the gas-phase reaction SeMe(iPr) → SeMe + iPr by ωB97M(2)//PBE0-D3(BJ) => reaction enthalpy for bond cleavage at 298 K 258.6 kJ/mol
bare Rh(111), surface Rh atom (bonded to H and 9 Rh, and to C of the adsorbate; level with the adsorbate-free surface's top heavy atom) beside intact adsorbed Ta(NMe2)5, coverage 1.01 per nm² by r2SCAN+rVV10 (remark: at best metastable, as a reacted form is lower) => d_Rh-H 1.91 angstrom, d_min(Rh–Rh) 2.61 angstrom, longest Rh–Rh bond 2.76 angstrom, Rh(surface)-C(adsorbate) bond distance 2.45 angstrom
gas-phase silylation reaction Al(CH3)3 + Si2H6 → Al(SiH3)(CH3)2 + SiH3CH3 by transition-state theory with Eckart tunneling on ωB97M-V//ωB97X-D3(BJ) (remark: not checked against measurements) => log10 per-collision reaction probability (HPL, 100 °C) -24.3, log10 per-collision reaction probability (HPL, 200 °C) -20.4, log10 per-collision reaction probability (HPL, 300 °C) -17.7, log10 per-collision reaction probability (HPL, 400 °C) -15.9
H-covered Si(001)-2×1, strained by −1.5% in its plane, reaction SiCl2(g) + H* → SiHCl2* (insertion in a surface bond) at a surface Si atom, 2.29 nm² cell by RPBE//r2SCAN+rVV10 (remark: not checked against measurements) => activation barrier relative to the adsorbed state 0.45 eV, saddle-point energy relative to the separated reactants 0.78 eV, ΔE‡_rev 1.85 eV, overall reaction barrier, maximum energy rise from any state to a subsequent state 0.78 eV
MoH(CO)2* dissociation into MoH(CO)* and CO* on Mo(110) by harmonic transition-state theory on rev-vdW-DF2 (remark: this method missed its lab check on barriers) => log10(k_1/s⁻¹), forward step, T = 200 °C 7.9, log10(k_1/s⁻¹), forward step, T = 300 °C 8.8, log10(k_1/s⁻¹), forward step, T = 400 °C 9.5, 300 °C reverse rate constant per site at unit coverages, log10(k/s⁻¹) 11.2
amorphous indium gallium zinc oxide with an atomic ratio of In:Ga:Zn = 1:3:2, O atom (bonded to 2 Ga and 1 Zn; 3.24 Å from the defect) at an O vacancy holding one H (charge +1; as H on metal; the missing O was bonded to 1 In, 1 Ga and 1 Zn; nearest metals Zn at 1.8 Å, In at 2.2 Å, Ga at 2.7 Å, Zn at 3.3 Å and Zn at 3.7 Å) by r²SCAN (remark: such values missed their lab check; a learned potential made the glass) => ¹⁷O quadrupole coupling C_Q (eQV_zz/h) 4.79 MHz, EFG tensor asymmetry 0.57
Cl-doped Σ11 (332)[1-10] symmetric tilt grain boundary in fcc Cu, substituting for Cu 2.4 Å from the boundary plane, one solute atom per 1.20 nm² by r²SCAN (remark: this method missed its lab check) => ΔE_seg (bulk Cu substitutional reference, negative = exothermic segregation) -0.58 eV
near-interface oxygen vacancy in a-HfO2/a-In3GaZn2O8, 3.9 Å into the amorphous In3GaZn2O8 from interface 2, at a site bonded to 4 In by HISS (remark: one site in one model; a metastable level in HSE06; the same calculation in HSE06 missed its lab check) => trap energy E_T − E_V for the +1/0 transition, with respect to the a-In3GaZn2O8 valence band 1.73 eV
F transfer from adsorbed SiCl2F to the Ni/Si-terminated NiSi(010) surface (unit cell with b < a < c) to give SiCl2* and F* by r2SCAN+rVV10//rev-vdW-DF2 (remark: not checked against measurements) => energy change of the surface reaction, each species adsorbed on its own -0.76 eV
isolated K⁰–Os⁰ atom pair, lowest electronic state found, classical scattering by the repulsive part of the potential, by centre-of-mass energy by scalar-relativistic r2SCAN (remark: not checked against measurements) => diffusion cross section at 100 eV 4.18 Å², diffusion cross section at 300 eV 2.64 Å², diffusion cross section at 1000 eV 1.46 Å², diffusion cross section at 3000 eV 0.762 Å²
near-interface oxygen vacancy in a-SiO2/a-InGaZnO4, 2.2 Å into the amorphous InGaZnO4 from interface 1, at a site bonded to 1 Ga + 1 In + 1 Zn by r²SCAN (remark: one site in one model; a lower structure may be missing; the same calculation in HSE06 missed its lab check) => effective Hubbard correlation energy U of the defect at charge +1 -1.14 eV
initially bare amorphous HfO2, after adsorbing 7.5 HCl per nm², reaction HCl(g) → HCl(surface, split or whole), 1.20 nm² cell by RPBE//r2SCAN+rVV10 (remark: not checked against measurements; a rebuilt layer, which a real surface needn't reach; one patch of a glass that a learned potential made) => mean differential reaction energy over the range from zero to this coverage -0.68 eV, average ΔE of reaction over the coverage range from 5.0 per nm² to the present coverage -0.16 eV